1. V4Fe4Zn3Cu intermetallic [I4mm, #107]: SevenNet-0 (machine-learned potential) bulk modulus 177 GPa
2. LiVPO [Pmma, #51]: PET-OMat-S (machine-learned potential) (remark: doubtful: it relaxed to a cell whose proportions differ from the given one's by over 8%) bulk modulus 65 GPa
3. bismuth aluminum chloride BiAlCl6 [R-3, #148]: SevenNet-0 (machine-learned potential) bulk modulus 20 GPa
4. Na2MnS2 [Ibam], on the lattice of Na2CoS2: PET-OMat-S (machine-learned potential) bulk modulus 27 GPa
5. UCo4In intermetallic [F-43m, #216]: PET-OMat-S (machine-learned potential) bulk modulus 158 GPa
6. CoPdO3 [R3c]: PET-OMAD-S (machine-learned potential) bulk modulus 232 GPa
7. Mo2Zr2S5Te3 [P3m1, #156]: r2SCAN+rVV10 bulk modulus 41 GPa
8. Sr3Bi2Se4Te2 [R-3m, #166], in the Sr3Bi2S4Te2 lattice: SevenNet-l3i5+D3(BJ) (machine-learned potential) bulk modulus 63 GPa
9. cesium rubidium cobalt oxide Cs2RbCoO6 [Fm-3m, #225]: PET-OMat-S (machine-learned potential) bulk modulus 23 GPa
10. zirconium nickel silicide ZrNiSi2 [Cmcm, #63]: r2SCAN bulk modulus 169 GPa
11. YCuGa intermetallic [C2/m, #12]: HSE06 bulk modulus 81 GPa
12. NbWMo4 intermetallic [Cmmm, #65]: HISS bulk modulus 291 GPa